First-principles data

At the hybrid DFT (HSE06) level, AgCl6LiMo (P-31c) shows a sizes of the largest moments within atomic spheres (Mo) of 1.40 μB. At the hybrid DFT (HSE06) level, AuNPdSr2 (P4/mmm) shows a sizes of the largest moments within atomic spheres (N) of 0.34 μB and a sizes of the largest moments within atomic spheres (Pd) of 0.29 μB. According to hybrid DFT (HSE06), Ba2IrRh3Sb4 (P-4m2) has a sizes of the largest moments within atomic spheres (Rh) of 0.52 μB and a sizes of the largest moments within atomic spheres (Ir) of 0.41 μB. According to hybrid DFT (HSE06), In3O8Rb3Rh (R-3m) has a sizes of the largest moments within atomic spheres (Rh) of 0.64 μB. According to hybrid DFT (HSE06), Fe5O24P6Sb (P1) has a sizes of the largest moments within atomic spheres (Fe) of 4.07 μB. At the hybrid DFT (HSE06) level, Cl8Cu2Fr3 (C2/m) shows a sizes of the largest moments within atomic spheres (Cu) of 0.73 μB and a sizes of the largest moments within atomic spheres (Cl) of 0.17 μB. According to hybrid DFT (HSE06), LiO3 (Imm2) has a sizes of the largest moments within atomic spheres (O) of 0.30 μB. At the hybrid DFT (HSE06) level, Hf3Li4PaS8 (R-3m) shows a sizes of the largest moments within atomic spheres (Pa) of 0.66 μB. According to hybrid DFT (HSE06), sanguite (potassium trichloridocuprate(II)) (P21/c) has a sizes of the largest moments within atomic spheres (Cu) of 0.65 μB. At the hybrid DFT (HSE06) level, Ag2F8HgIr (P2/m) shows a sizes of the largest moments within atomic spheres (Ir) of 0.53 μB. At the hybrid DFT (HSE06) level, BrCl2InMn (P21/m) shows a sizes of the largest moments within atomic spheres (Mn) of 4.37 μB. According to hybrid DFT (HSE06), Mg3MnO4 (I4/mmm) has a sizes of the largest moments within atomic spheres (Mn) of 4.17 μB. According to hybrid DFT (HSE06), O12Te4V (P1) has a sizes of the largest moments within atomic spheres (V) of 0.75 μB. At the hybrid DFT (HSE06) level, CeCoF6Rb (Imma) shows a sizes of the largest moments within atomic spheres (Co) of 2.64 μB and a sizes of the largest moments within atomic spheres (Ce) of 0.94 μB. At the hybrid DFT (HSE06) level, Co2P2O7·2H2O (P21/c) shows a sizes of the largest moments within atomic spheres (Co) of 2.65 μB. According to hybrid DFT (HSE06), Cl6Cs2TlW (Fm-3m) has a sizes of the largest moments within atomic spheres (W) of 1.85 μB. According to hybrid DFT (HSE06), Al2Ca7Mn6O20Sr (P1) has a sizes of the largest moments within atomic spheres (Mn) of 3.28 μB. At the hybrid DFT (HSE06) level, Ir3RhSb4Sr2 (P-4m2) shows a sizes of the largest moments within atomic spheres (Rh) of 0.44 μB and a sizes of the largest moments within atomic spheres (Ir) of 0.27 μB. At the hybrid DFT (HSE06) level, GaLi2Mn3O8 (C2/m) shows a sizes of the largest moments within atomic spheres (Mn) of 3.36 μB. At the hybrid DFT (HSE06) level, Ag3Cs4F10 (I4/mmm) shows a sizes of the largest moments within atomic spheres (Ag) of 0.64 μB and a sizes of the largest moments within atomic spheres (F) of 0.13 μB. At the hybrid DFT (HSE06) level, KCaFeCl5 (C2/c) shows a sizes of the largest moments within atomic spheres (Fe) of 3.51 μB. At the hybrid DFT (HSE06) level, Sr2UAmO6 (P21/c) shows a sizes of the largest moments within atomic spheres (Am) of 5.39 μB and a sizes of the largest moments within atomic spheres (U) of 0.90 μB. According to hybrid DFT (HSE06), BiCrUO6 (P-31c) has a sizes of the largest moments within atomic spheres (Cr) of 2.43 μB. According to hybrid DFT (HSE06), MgO20V8 (Pm) has a sizes of the largest moments within atomic spheres (V) of 0.69 μB.